We ran PBE on orthorhombic AgLiTa2O6 (Cmmm) (6 GPa) and found that its largest Ag–ligand distance in the first coordination shell is 2.723 Å and its volume change is -3.514 %. We ran PBE on Ag5CuGaSn (Pmm2) (at 2.5 GPa) and found that its largest Ag–ligand distance in the first coordination shell is 3.110 Å and its volume change is -2.689 %. When La2Ag3Cu3Al4 (Amm2) (+0.8% uniaxial strain along [010]) is calculated with r²SCAN, the largest Ag–ligand distance in the first coordination shell is 3.241 Å and the mean strain normal to the load axis is -0.226 %. When Ag4TeO5 (P-1) (+1% biaxial strain in the (010) plane) is calculated with PBEsol, the largest Ag–ligand distance in the first coordination shell is 2.544 Å and the out-of-plane strain normal to (010) is -1.081 %. When NiAgCu2 (P21/m) (-2% biaxial strain in the (010) plane) is calculated with PBEsol, the largest Ag–ligand distance in the first coordination shell is 2.699 Å and the out-of-plane strain normal to (010) is 2.292 %. We ran PBE on orthorhombic AgCuHgI4 (P222) (biaxial ε∥ = +1%, (001) plane) and found that its largest Ag–ligand distance in the first coordination shell is 2.862 Å and its out-of-plane strain normal to (001) is -1.143 %. When monoclinic AgCuAl2 (Cm) (-0.8% uniaxial strain parallel to [001]) is calculated with PBE, the largest Ag–ligand distance in the first coordination shell is 3.032 Å and the mean strain normal to the load axis is 0.285 %. We ran PBE on orthorhombic AgNiCu2Al4 (Pmmm) (biaxial ε∥ = +4.5%, (001) plane) and found that its largest Ag–ligand distance in the first coordination shell is 3.133 Å and its out-of-plane strain normal to (001) is -7.562 %. We ran PBE on epsilon-Ag3Sn (+2.25% uniaxial strain parallel to [100]) and found that its largest Ag–ligand distance in the first coordination shell is 3.068 Å and its mean strain normal to the load axis is -0.741 %. We ran PBE on orthorhombic Rh3AgB4 (Pmm2) (+1% uniaxial strain parallel to [001]) and found that its largest Ag–ligand distance in the first coordination shell is 2.401 Å. When AgCu4As3S4 (Pm) (+1.5% biaxial strain in the (001) plane) is calculated with PBE, the largest Ag–ligand distance in the first coordination shell is 2.801 Å and the out-of-plane strain normal to (001) is -1.535 %. We ran PBEsol on orthorhombic Ag7In5 (Imm2) (+1.6% uniaxial strain parallel to [100]) and found that its largest Ag–ligand distance in the first coordination shell is 3.194 Å and its mean strain normal to the load axis is -0.467 %.